Computed values

1. gaseous RuF6, name: ruthenium hexafluoride: ωB97M-V without VV10//ωB97X-D3(BJ) dipole moment 0.00 D
2. gaseous La(tBu)Cl2: PBE0-D3(BJ) dipole moment 5.15 D, HOMO energy -6.03 eV, calculated HOMO-LUMO gap 4.05 eV, zero-point energy 314.9 kJ/mol, standard entropy at 298 K 454 J/(mol K), harmonic wavenumber of the strongest infrared band 3003 cm-1
3. gaseous ZrF4(PMe3), name: tetrafluoro(trimethylphosphine)zirconium: ωB97M-V without VV10//ωB97X-D3(BJ) dipole moment 6.19 D
4. gaseous MoHF5: PBE0-D3(BJ) dipole moment 0.80 D, HOMO energy -10.34 eV, calculated HOMO-LUMO gap 5.38 eV, zero-point energy 54.5 kJ/mol, standard entropy at 298 K 351 J/(mol K), harmonic wavenumber of the strongest infrared band 722 cm-1
5. gaseous ICl2, name: iodine dichloride: ωB97M-V without VV10//ωB97X-D3(BJ) dipole moment 1.02 D
6. gaseous CoH(CH3O)Cp(CO): ωB97X-D3(BJ) dipole moment 3.32 D
7. gaseous RuH2Cl2(CO)2: ωB97X-D3(BJ) (remark: a species has a lower, rearranged form) dipole moment 1.78 D
8. gaseous SbCl2(OEt): PBE0-D3(BJ) dipole moment 1.68 D, HOMO energy -8.42 eV, calculated HOMO-LUMO gap 6.84 eV, zero-point energy 190.5 kJ/mol, standard entropy at 298 K 403 J/(mol K), harmonic wavenumber of the strongest infrared band 1086 cm-1
9. gaseous MgCp(SH): PBE0-D3(BJ) dipole moment 2.54 D, HOMO energy -6.70 eV, calculated HOMO-LUMO gap 5.91 eV, zero-point energy 242.8 kJ/mol, standard entropy at 298 K 375 J/(mol K), harmonic wavenumber of the strongest infrared band 807 cm-1
10. gaseous SiCl2(CH3)(CH2CH2CH3): ωB97X-D3(BJ) dipole moment 2.40 D
11. gaseous NbH(CH3)2Cl2: ωB97X-D3(BJ) dipole moment 1.85 D
12. As–Rh pair (neutral atoms, isolated), lowest state found, a positive value means Rh is the positive end of the dipole: scalar-relativistic r²SCAN dipole moment (0.3 Å apart) -2.42 D, dipole moment (0.35 Å apart) -1.51 D, dipole moment (0.4 Å apart) -0.28 D, dipole moment (0.45 Å apart) 2.47 D, dipole moment (0.5 Å apart) -2.21 D, dipole moment (0.6 Å apart) -2.17 D
13. gaseous TiCl2(OiPr)2: PBE0-D3(BJ) dipole moment 5.22 D, HOMO energy -8.41 eV, calculated HOMO-LUMO gap 6.42 eV, zero-point energy 524.3 kJ/mol, standard entropy at 298 K 539 J/(mol K), harmonic wavenumber of the strongest infrared band 1159 cm-1
14. gaseous BiMe2Ph: PBE0-D3(BJ) dipole moment 0.21 D, HOMO energy -6.72 eV, calculated HOMO-LUMO gap 6.17 eV, zero-point energy 425.3 kJ/mol, standard entropy at 298 K 445 J/(mol K), harmonic wavenumber of the strongest infrared band 751 cm-1
15. Zn–Cd pair (neutral atoms, isolated), lowest state found, a positive value means Cd is the positive end of the dipole: scalar-relativistic r²SCAN dipole moment (2.4 Å apart) -0.04 D, dipole moment (2.6 Å apart) -0.03 D, dipole moment (2.8 Å apart) -0.02 D, dipole moment (3 Å apart) -0.02 D
16. gaseous ZnMe(OAc), name: (acetato)(methyl)zinc: ωB97M-V without VV10//ωB97X-D3(BJ) dipole moment 0.77 D
17. gaseous Se(iPr)2: PBE0-D3(BJ) dipole moment 1.63 D, HOMO energy -5.92 eV, calculated HOMO-LUMO gap 5.71 eV, zero-point energy 494.2 kJ/mol, standard entropy at 298 K 408 J/(mol K), harmonic wavenumber of the strongest infrared band 3038 cm-1
18. Fe–Pb pair (neutral atoms, isolated), lowest state found, a positive value means Pb is the positive end of the dipole: scalar-relativistic r²SCAN dipole moment (1.4 Å apart) 0.70 D, dipole moment (1.5 Å apart) 0.59 D, dipole moment (1.6 Å apart) 0.50 D, dipole moment (1.8 Å apart) -0.42 D, dipole moment (2 Å apart) -0.81 D, dipole moment (2.2 Å apart) -0.92 D
19. Ne–Kr pair (neutral atoms, isolated), lowest state found, a positive value means Kr is the positive end of the dipole: scalar-relativistic r²SCAN dipole moment (1 Å apart) -0.39 D, dipole moment (1.1 Å apart) -0.94 D, dipole moment (1.2 Å apart) -1.63 D, dipole moment (1.3 Å apart) -2.36 D, dipole moment (1.4 Å apart) -2.75 D, dipole moment (1.5 Å apart) -2.59 D
20. gaseous GeH3(NHMe), name: (methylamino)germane: ωB97M-V without VV10//ωB97X-D3(BJ) dipole moment 0.86 D
21. gaseous cyclo[CH(SiCl3)CHCHCHCH]: PBE0-D3(BJ) dipole moment 1.75 D, HOMO energy -6.88 eV, calculated HOMO-LUMO gap 5.72 eV, zero-point energy 235.1 kJ/mol, standard entropy at 298 K 411 J/(mol K)
22. gaseous In(NCO), name: (isocyanato)indium: ωB97M-V without VV10//ωB97X-D3(BJ) dipole moment 4.51 D
23. He–Mg pair (neutral atoms, isolated), lowest state found, a positive value means Mg is the positive end of the dipole: scalar-relativistic r²SCAN dipole moment (0.25 Å apart) -0.31 D, dipole moment (0.3 Å apart) -0.31 D, dipole moment (0.35 Å apart) -0.26 D, dipole moment (0.4 Å apart) -0.20 D, dipole moment (0.45 Å apart) -0.19 D, dipole moment (0.5 Å apart) -2.69 D
24. Mn–Re pair (neutral atoms, isolated), lowest state found, a positive value means Re is the positive end of the dipole: scalar-relativistic r²SCAN dipole moment (1.3 Å apart) -0.18 D, dipole moment (1.4 Å apart) -0.34 D, dipole moment (1.5 Å apart) -0.43 D, dipole moment (1.6 Å apart) -0.42 D, dipole moment (1.8 Å apart) -0.43 D, dipole moment (2 Å apart) -0.76 D